Computed values

1. CdCu<sub>2</sub>SiSTeSe<sub>2</sub> (space group Cm, monoclinic): TPSS (remark: doubtful: it includes the strain energy of another functional's geometry) energy relative to the composition-weighted average of Cu<sub>2</sub>CdSiSTe<sub>3</sub> and Cu<sub>2</sub>CdSiSSe<sub>3</sub> in their Cm forms 4.730 meV/atom